Computed values

| Formula | Symmetry | System | Theory | Remark | E_f [eV] |
|---|---|---|---|---|---|
| NbSi2 | P6222 | neutral point defect V_{Nb}, with pure niobium as the reservoir for the removed atom | RPBE on rescaled r²SCAN geometries | not checked against measurements | 3.60 |